tetragonal LiMgSn$_2$Ta$_3$WO$_{16}$ (P$\bar{4}$2$_1$m)
functional: r2SCAN meta-GGA
K$_0$: 157 GPa

tetragonal CdIn$_2$ZrS$_6$ (I4$_1$md)
functional: r²SCAN+rVV10
E$_f$: -1.06 eV/atom

rhombohedral NaBiNiTeO$_6$ (R3)
functional: HSE06 hybrid DFT
total magnetic moment per atom: 0.00 μ_B/atom

KHf4Ta2Sb3S18 (C2/m)
functional: r2SCAN meta-GGA
shear modulus: 12 GPa
tensile modulus: 29 GPa

rhombohedral W$_2$O$_3$ (R$\bar{3}$c)
functional: r²SCAN+U
computed smallest direct band-gap energy E$_g$,dir: 2.09 eV

monoclinic Li$_{10}$Co(AsO$_4$)$_4$ (Pm)
functional: r²SCAN+U
K$_0$: 67 GPa

hexagonal Pr$_7$Ni$_3$ (P6$_3$mc)
functional: r2SCAN meta-GGA
E$_f$: -0.15 eV/atom

tetragonal Ti$_9$Fe$_4$Ir$_3$Bi$_2$ (P4mm)
functional: r2SCAN meta-GGA
remark: the magnetic order is undecided
total magnetic moment per atom: 0.28 μ_B/atom

Li3InV2O8 (P1)
functional: r2SCAN meta-GGA
mass per unit volume: 3.26 g/cm3
formation energy with respect to competing phases: 61 meV per atom
energy of cohesion: 5.18 eV/atom

Ru3Ta7O20 (Cmmm)
functional: r2SCAN meta-GGA
shear modulus: 96 GPa
tensile modulus: 255 GPa

tetragonal TaMnSi$_4$ (P4/mmm)
functional: r2SCAN meta-GGA
K$_0$: 170 GPa

orthorhombic Ca$_2$PdAu (Amm2)
functional: r2SCAN meta-GGA
K$_0$: 54 GPa

triclinic NaPb$_{14}$GdTe$_{24}$ (P1)
functional: r²SCANh
total magnetic moment per atom: 0.17 μ_B/atom

cubic La$_4$Ga$_3$ (I$\bar{4}$3d)
functional: r2SCAN meta-GGA
volume per atom: 29.6 Å³ per atom

triclinic UVO$_3$(AsO$_4$)(SeO$_4$) (P$\bar{1}$)
functional: HSE06 hybrid DFT
computed energy band gap: 3.43 eV

monoclinic Ti$_5$OsSi$_{12}$O$_{36}$ (C2)
functional: r²SCANh
E$_f$: -2.98 eV/atom

(211) cubic MgHf$_3$O surface (Pm$\bar{3}$m)
functional: r²SCAN+rVV10
specific surface energy: 1.87 J m-2

tetragonal BaCu$_2$O$_4$ (P4/mnc)
functional: r2SCAN meta-GGA
computed smallest direct band-gap energy E$_g$,dir: 1.71 eV

Ir2Cu3Ge2 (Ibam)
functional: r2SCAN meta-GGA
E$_f$: -0.01 eV/atom

MgNi (Cmcm)
functional: r2SCAN meta-GGA
remark: the magnetic order is undecided
maximum local magnetic moment: 0.48 Bohr magnetons
μ$_{0M}$: 0.00 T
magnitude of the spin polarisation P at the Fermi energy: 0.00 %
lowest energy among non-FM spin configurations, referenced to FM: -3 meV per magnetic atom

rhombohedral NaTeO$_3$ (R3)
functional: HSE06 hybrid DFT
computed energy band gap: 1.53 eV

orthorhombic Tl$_2$HfO$_3$ (Cmcm)
functional: r2SCAN meta-GGA
volume per atom: 18.6 Å³ per atom

Sn3Sb2Te3 (Pmn21)
functional: r²SCAN+rVV10
E$_f$: -0.20 eV/atom

(0001) rhombohedral NaNbF$_6$ surface (R$\bar{3}$)
functional: r²SCAN+rVV10
semilocal ionization energy: 11.04 eV
electron affinity at the semilocal level: 4.87 eV

triclinic Ca$_7$Fe$_8$BTe$_8$O$_{48}$ (P1)
functional: r²SCAN+U
shear modulus: 43 GPa
tensile modulus: 112 GPa

tetragonal BaZr$_2$Ir$_4$Al$_2$ (P4/nmm)
functional: r2SCAN meta-GGA
mass per unit volume: 10.82 g/cm3
energy of cohesion: 6.25 eV/atom
total DOS at the Fermi energy: 0.602 per eV per atom

tetragonal MnRh$_2$ZnSb (I4/mmm)
functional: r2SCAN meta-GGA
computed energy band gap: 0.00 eV

tetragonal Sr$_3$B$_2$N$_4$ (I4/mmm)
functional: r2SCAN meta-GGA
total magnetic moment per atom: 0.00 μ_B/atom

hexagonal Sc$_2$HfN$_3$ (P6$_3$/mmc), O at infinite dilution
functional: r2SCAN meta-GGA
solution energy of O on the N site: -6.86 eV
heat of solution of oxygen on the nitrogen sublattice at the solubility limit: -0.77 eV
ΔV per O-for-N substitution: -0.9 Å^3

cubic Mo$_{26}$Sb (Im$\bar{3}$m)
functional: r2SCAN meta-GGA
total magnetic moment per atom: 0.00 μ_B/atom

Rb2NaLiSr4I12 (C2/m)
functional: r²SCAN+rVV10
shear modulus: 5 GPa
tensile modulus: 13 GPa

(221) tetragonal Nb$_3$Ge surface (P4/mmm)
functional: r2SCAN meta-GGA
specific surface energy: 1.74 J m-2